Computed values

Formula & Symmetry & Theory & Result \\
\hline
Ag3Cl3F2 & Cm & r²SCAN shifted to the HSE06 gap & n (λ = 589 nm, E at 34° to a) 1.21; n (λ = 589 nm, E at 35° to c) 1.25; n (E ∥ b, λ = 589 nm) 1.33 \\
Ag2SiS3 & No. 15 & r²SCAN shifted to the HSE06 gap & n (E ∥ b, λ = 589 nm) 2.51; n (λ = 589 nm, E at 37° to c) 2.66; n (λ = 589 nm, E at 32° to a) 2.93 \\
Li2Mn3GeO8 & C2/m & r²SCAN+U shifted to the HSE06 gap & n (λ = 589 nm, E at 44° to a) 2.17; principal refractive index at 589 nm (36° from b) 2.26; n (λ = 589 nm, E at 37° to c) 2.34 \\
Tl2BiF5 & No. 71 & r²SCAN shifted to the HSE06 gap with spin–orbit coupling & n (E ∥ a, λ = 589 nm) 1.89; n (E ∥ b, λ = 589 nm) 1.85; refractive index nc at 589 nm 1.93 \\
SnO2Se2Cl8 & No. 15 & r²SCAN+rVV10 shifted to the HSE06 gap & n (λ = 589 nm, E at 19° to a) 1.87; n (λ = 589 nm, E at 23° to c) 1.99; n (E ∥ b, λ = 589 nm) 2.01 \\
C10H10Cl6N2O2U & No. 2 & r²SCAN shifted to the HSE06 gap with spin–orbit coupling & n (λ = 589 nm, E at 27° to a) 1.60; principal refractive index at 589 nm (49° from b) 1.78; principal refractive index at 589 nm (42° from b) 1.88 \\
RbYMgTe3 & No. 63 & r²SCAN+rVV10 shifted to the HSE06 gap & n (E ∥ a, λ = 589 nm) 2.77; n (E ∥ b, λ = 589 nm) 2.53; refractive index nc at 589 nm 2.69 \\
Rb2PoSe4 & C2/m & r²SCAN+rVV10 shifted to the HSE06 gap & refractive index at 589 nm for light polarized almost perpendicular to the bc plane 3.17; n (E ∥ b, λ = 589 nm) 3.31; n (λ = 589 nm, E at 5° to c) 3.42 \\
Ba2PdF6 & No. 64 & r²SCAN shifted to the HSE06 gap & n (E ∥ a, λ = 589 nm) 1.59; n (E ∥ b, λ = 589 nm) 1.56; refractive index nc at 589 nm 1.56 \\
BaCdIn2Cl6 & No. 148 & r²SCAN+rVV10 shifted to the HSE06 gap & ordinary refractive index at 589 nm 1.97; refractive index nc at 589 nm 1.98 \\
Li3Nd2(BO3)3 & P21/c & r²SCAN shifted to the HSE06 gap & n (E ∥ a, λ = 589 nm) 1.74; n (E ∥ b, λ = 589 nm) 1.81; refractive index at 589 nm normal to the ab plane 1.81 \\
C19H13Br2N3O2 & No. 15 & r²SCAN+rVV10 shifted to the HSE06 gap & n (λ = 589 nm, E at 47° to c) 1.56; n (λ = 589 nm, E at 29° to a) 2.04; n (E ∥ b, λ = 589 nm) 2.13 \\
C14H12ClNO & No. 7 & r²SCAN+rVV10 shifted to the HSE06 gap & n (E ∥ b, λ = 589 nm) 1.61; n (λ = 589 nm, E at 10° to c) 1.93; n (λ = 589 nm, E at 16° to a) 2.39 \\
BiO2 & Pnna & r²SCAN shifted to the HSE06 gap & n (E ∥ a, λ = 589 nm) 2.63; n (E ∥ b, λ = 589 nm) 2.77; refractive index nc at 589 nm 2.57 \\
ZnSn2Se4 & No. 5 & r²SCAN+rVV10 shifted to the HSE06 gap & refractive index at 589 nm normal to the ab plane 1.54; n (E ∥ a, λ = 589 nm) 3.16; n (E ∥ b, λ = 589 nm) 3.23 \\
Sr5Sn2As6 & No. 55 & r²SCAN+rVV10 shifted to the HSE06 gap & n (E ∥ a, λ = 589 nm) 3.55; n (E ∥ b, λ = 589 nm) 3.56; refractive index nc at 589 nm 3.70 \\
Ca5As3F & No. 140 & r²SCAN shifted to the HSE06 gap & ordinary refractive index at 589 nm 3.53; refractive index nc at 589 nm 3.52 \\
RaFe2Se4 & I4/m & r²SCAN+rVV10 shifted to the HSE06 gap & ordinary refractive index at 589 nm 3.45; refractive index nc at 589 nm 3.82 \\
C24H24O2S6 & No. 2 & r²SCAN+rVV10 shifted to the HSE06 gap & principal refractive index at 589 nm (46° from b) 1.25; n (λ = 589 nm, E at 29° to c) 1.60; principal refractive index at 589 nm (58° from b) 2.86 \\
FrPrTe2 & No. 166 & r²SCAN+rVV10 shifted to the HSE06 gap & ordinary refractive index at 589 nm 2.88; refractive index nc at 589 nm 2.69 \\
GaSbS3 & No. 14 & r²SCAN+rVV10 shifted to the HSE06 gap & 589 nm index of refraction with vibration direction nearly normal to (001) 2.83; n (E ∥ b, λ = 589 nm) 2.94; n (λ = 589 nm, E at 5° to a) 3.07 \\
Na2TeI6 & No. 148 & r²SCAN+rVV10 shifted to the HSE06 gap & ordinary refractive index at 589 nm 3.02; refractive index nc at 589 nm 3.10 \\
K2TiSi3O9 & No. 146 & r²SCAN shifted to the HSE06 gap & ordinary refractive index at 589 nm 1.68; refractive index nc at 589 nm 1.65 \\
Ag3I2Cl & P3m1 & r²SCAN+rVV10 shifted to the HSE06 gap & ordinary refractive index at 589 nm 2.24; refractive index nc at 589 nm 2.22 \\
CsSrBi & No. 129 & r²SCAN+rVV10 shifted to the HSE06 gap & ordinary refractive index at 589 nm 3.26; refractive index nc at 589 nm 3.66 \\
Na3Mg2UTe6 & No. 12 & r²SCAN+rVV10 shifted to the HSE06 gap & n (λ = 589 nm, E at 29° to c) 2.72; n (λ = 589 nm, E at 24° to a) 3.05; principal refractive index at 589 nm (22° from b) 3.30 \\
KLiSrBr4 & P21/m & r²SCAN+rVV10 shifted to the HSE06 gap & n (E ∥ b, λ = 589 nm) 1.75; n (λ = 589 nm, E at 29° to a) 1.76; n (λ = 589 nm, E at 11° to c) 1.77 \\
KTl2PaF8 & I-4m2 & r²SCAN shifted to the HSE06 gap & ordinary refractive index at 589 nm 1.71; refractive index nc at 589 nm 1.70 \\
Ag2CdP2S6 & No. 15 & r²SCAN+rVV10 shifted to the HSE06 gap & refractive index at 589 nm normal to the ab plane 2.41; n (E ∥ a, λ = 589 nm) 2.73; n (E ∥ b, λ = 589 nm) 2.74 \\
Ba2SrNp3N8 & R3m & r²SCAN shifted to the HSE06 gap & ordinary refractive index at 589 nm 3.40; refractive index nc at 589 nm 2.60 \\
Cs2K3IrO6 & C2/m & r²SCAN shifted to the HSE06 gap & n (λ = 589 nm, E at 34° to c) 1.62; principal refractive index at 589 nm (33° from b) 2.28; n (λ = 589 nm, E at 53° to a) 2.44 \\
C24H12B2N4S4 & No. 2 & r²SCAN+rVV10 shifted to the HSE06 gap & principal refractive index at 589 nm (26° from b) 3.87; 589 nm index of refraction with vibration direction nearly normal to (001) 1.59; n (λ = 589 nm, E at 20° to a) 2.23 \\